Calculated properties

Task: estimate the DFT (r2SCAN) result for Pt4Sc3Ca (P4/mmm).
Answer: ε2 at 3 eV excluding the intraband (Drude) term 3.9 and ε2 at 5 eV excluding the intraband (Drude) term 14

Task: estimate the DFT (r2SCAN) result for Ti2O (Cmcm).
Answer: ε2 at 3 eV excluding the intraband (Drude) term 15 and ε2 at 5 eV excluding the intraband (Drude) term 6.5

Q: What does DFT (r2SCAN) give for Ni2TaMg (P4/mmm)?
A: The ε2 at 3 eV excluding the intraband (Drude) term is 12 and the ε2 at 5 eV excluding the intraband (Drude) term is 11.

Q: What does r²SCAN+rVV10 give for TaAg2Br8 (P2/m)?
A: The ε2 at 3 eV excluding the intraband (Drude) term is 3.2 and the ε2 at 5 eV excluding the intraband (Drude) term is 1.3.

Task: estimate the DFT (r2SCAN) result for Ti6GeC3 (P2_1/m).
Answer: ε2 at 0.5 eV excluding the intraband (Drude) term 59, ε2 at 0.75 eV excluding the intraband (Drude) term 41, ε2 at 1 eV excluding the intraband (Drude) term 33, ε2 at 1.25 eV excluding the intraband (Drude) term 28, ε2 at 1.5 eV excluding the intraband (Drude) term 23 and ε2 at 2 eV excluding the intraband (Drude) term 16

Task: estimate the DFT (r2SCAN) result for GaPdMg4 (C2/c).
Answer: ε2 at 3 eV excluding the intraband (Drude) term 7.7 and ε2 at 5 eV excluding the intraband (Drude) term 2.4

Q: What does DFT (r2SCAN) give for ZnPd2Ba2 (Immm)?
A: The ε2 at 0.5 eV excluding the intraband (Drude) term is 31, the ε2 at 0.75 eV excluding the intraband (Drude) term is 28, the ε2 at 1 eV excluding the intraband (Drude) term is 22, the ε2 at 1.25 eV excluding the intraband (Drude) term is 19, the ε2 at 1.5 eV excluding the intraband (Drude) term is 13 and the ε2 at 2 eV excluding the intraband (Drude) term is 11.

Q: What does DFT (r2SCAN) give for Y2AuB2 (Cmmm)?
A: The ε2 at 3 eV excluding the intraband (Drude) term is 7.2 and the ε2 at 5 eV excluding the intraband (Drude) term is 6.4.

Q: What does DFT (r2SCAN) give for PdIrCo (Pmmn)?
A: The ε2 at 3 eV excluding the intraband (Drude) term is 15 and the ε2 at 5 eV excluding the intraband (Drude) term is 5.8.

Task: estimate the DFT (r2SCAN) result for Ag2La (Cmcm).
Answer: ε2 at 0.5 eV excluding the intraband (Drude) term 20, ε2 at 0.75 eV excluding the intraband (Drude) term 23, ε2 at 1 eV excluding the intraband (Drude) term 38, ε2 at 1.25 eV excluding the intraband (Drude) term 33, ε2 at 1.5 eV excluding the intraband (Drude) term 28 and ε2 at 2 eV excluding the intraband (Drude) term 17

Q: What does DFT (r2SCAN) give for Ca2Au5Sn (I4mm)?
A: The ε2 at 0.5 eV excluding the intraband (Drude) term is 68, the ε2 at 0.75 eV excluding the intraband (Drude) term is 42, the ε2 at 1 eV excluding the intraband (Drude) term is 33, the ε2 at 1.25 eV excluding the intraband (Drude) term is 25, the ε2 at 1.5 eV excluding the intraband (Drude) term is 22 and the ε2 at 2 eV excluding the intraband (Drude) term is 15.

Q: What does DFT (r2SCAN) give for Rh2YbSi2 (I4/mmm)?
A: The ε2 at 3 eV excluding the intraband (Drude) term is 9.5 and the ε2 at 5 eV excluding the intraband (Drude) term is 6.4.